Simulation summary

ordered CsK0.5Rb0.5PtC2 (Cm, monoclinic) by DFT (r2SCAN) → computed minimum direct band gap 1.321 eV
ordered In0.5Al0.25Ga0.25Se (C2, monoclinic) by AM05 (remark: doubtful: it relaxed to a cell whose proportions differ from the given one's by over 8%) → computed minimum direct band gap 1.497 eV